Simulation summary

LAK on r2SCAN geometries predicts that an In atom (bonded to 6 O at 2.09 to 2.34 Å) in amorphous InGaZnO4 generated with a cooling rate of 3 K/ps (defect-free, quenched sample 5) (remark: such values missed their lab check, which had only other elements; a learned potential made the glass; the sign means little, as η is near 1) has a quadrupole coupling constant C_Q of ¹¹⁵In of -107 MHz.